First-principles data

gas-phase reaction Co(Me-amd)2 → CoH(Me-amd) + CH3NC(CH3)NCH2, Me-amd: N,N'-dimethylacetamidinate | transition-state theory on ωB97M-V with Lindemann falloff (remark: this method missed its lab check on main-group rates; the saddle lies below the separated products; a ground state's spin is unsure; a bond opens before this saddle, over an unknown barrier) | log10 of the upper limit to the rate constant in s⁻¹ at 300 °C in 100 Pa of N2: -3.3